Formula, Space group, Case, Functional, Remark, Density of states within about 0.2 eV of the Fermi level [states/eV per atom], Spin polarisation near the Fermi level [%], Largest spin moment on one atom [μB]
AlCr5, Cmmm, "(100) face, 8.2 Å film", DFT (PBEsol), doubtful, 0.879, 1.66, 1.736